Simulation summary

Ge(100)-(2×1), with one OH and one H on each dimer, and every OH on the same side of the row was studied in r2SCAN+rVV10 (remark: a thin slab's edges, which may be those of its other face), where its conduction band minimum relative to the vacuum level equals -3.74 eV.